Calculations on the reaction O-AlMe(OiPr)* + NH3 → O-AlMe(NH2)* + iPrOH (co-reactant's ligand exchange; following O-H* + AlMe2(OiPr) → O-AlMe(OiPr)* + CH4; the grafted Al is bonded to one O and one OH of the surface) on α-cristobalite SiO2(101) with 4.9 single silanols per nm² (1.63 nm² cell) with HSE06-D3(BJ)//r2SCAN+rVV10 (remark: r2SCAN+rVV10 missed its lab check on barriers) yield an energy barrier relative to the adsorbed reactants of 0.66 eV, an E(TS) − E(separated reactants) of -0.20 eV and a ΔE‡_rev (adsorbed products → TS) of 0.04 eV.